compound; space group; system; functional; hole effective mass (harmonic mean over directions) [m_e]; measured
trigonal Se; P3_121; under biaxial strain of +1.5% in the (0001) plane, other dimensions fixed; PBE+D3(BJ); 0.255; unstrained Se (trigonal, P3121): hole mass 1.4 m_e (density-of-states)